Computed values

r2SCAN+rVV10 predicts that Ba5P6Sn2 (space group Pbam) has an average QTAIM charge of Ba of 1.35 e, an average QTAIM charge of Sn of 0.80 e and an average QTAIM charge of P of -1.39 e.
r2SCAN meta-GGA predicts that CaSn12Sr3 (space group P4/mmm) has an average QTAIM charge of Sr of 1.28 e, an average QTAIM charge of Ca of 1.33 e and an average QTAIM charge of Sn of -0.43 e.
r2SCAN+rVV10 gives Br6KU (space group Cc) an average QTAIM charge of K of 0.87 e, an average QTAIM charge of U of 2.26 e and an average QTAIM charge of Br of -0.52 e.
r2SCAN meta-GGA predicts that CrGaMn2 (space group P4/mmm) has an average QTAIM charge of Mn of 0.16 e, an average QTAIM charge of Cr of 0.26 e and an average QTAIM charge of Ga of -0.58 e.
r2SCAN+rVV10 predicts that PtS2Se4Ta2 (space group C2/m) has an average QTAIM charge of Pt of 0.05 e, an average QTAIM charge of Ta of 1.89 e, an average QTAIM charge of Se of -0.60 e and an average QTAIM charge of S of -0.71 e.
r2SCAN meta-GGA predicts that B2Ni6Zn (space group Immm) has an average QTAIM charge of Ni of 0.03 e, an average QTAIM charge of Zn of 0.26 e and an average QTAIM charge of B of -0.23 e.
r2SCAN meta-GGA predicts that Ga2Pt2ScZn2 (space group R-3m) has an average QTAIM charge of Sc of 1.58 e, an average QTAIM charge of Pt of -1.49 e, an average QTAIM charge of Zn of 0.24 e and an average QTAIM charge of Ga of 0.46 e.
r2SCAN+rVV10 gives CaSe2Sr (space group P4/nmm) an average QTAIM charge of Sr of 1.49 e, an average QTAIM charge of Ca of 1.52 e and an average QTAIM charge of Se of -1.50 e.